crystal & space group & system & functional & remark & defect formation enthalpy ΔH$_f$ [eV] \\
\hline
Ta2NbIn2S6 & C2 & neutral S interstitial, 33-atom cell, from the pure elements & hybrid DFT (HSE06) & doubtful: it includes the strain energy of another functional's geometry & 0.95 \\
NbVRa$_2$O$_6$ & Fm$\bar{3}$m & neutral O-site vacancy (v$_{\mathrm{O}}$), 30-atom cell, from the pure elements & DFT-PBEsol & not the ground state & 5.56 \\
SnVMo$_2$S$_8$ & P3m1 & neutral Mo-site vacancy (v$_{\mathrm{Mo}}$) (site 2 of 2), 36-atom cell, from the pure elements & rVV10 & - & 5.13 \\
GaNi$_2$AgF$_8$ & Cmmm & neutral Ga-on-Ni antisite (GaNi), 24-atom cell, from the pure elements & DFT-PBEsol & - & -1.94 \\
WTi & R3 & neutral H interstitial (H$_{\mathrm{i}}$), 32-atom cell, W-rich & hybrid DFT (HSE06) & doubtful: it includes the strain energy of another functional's geometry & -0.73 \\
Ba$_4$GeP & P4/mmm & neutral Ba-site vacancy (VBa), 24-atom cell, from the pure elements & MACE-MPA-0 (machine-learned potential) & - & 0.77 \\
Sn$_3$La$_4$Sr$_2$O$_2$ & I4/mmm & neutral Sr-on-La antisite (SrLa), 33-atom cell, from the pure elements & hybrid DFT (HSE06) & doubtful: it includes the strain energy of another functional's geometry & 0.72 \\
Ca3Cu2Zn2Sb4 & P-3m1 & neutral Cu vacancy, 44-atom cell, from the pure elements & PET-MAD-S 1.6 (machine-learned potential) & - & 0.22 \\